1. Mg3CdS4 (space group Pm-3m): r2SCAN meta-GGA (remark: doubtful) hole mass (harmonic mean over directions) 0.386 m_e